First-principles data

DFT-PBEsol gives RbCsAg4P2 (space group I-4m2) (remark: doubtful) an ε_s of 13.7.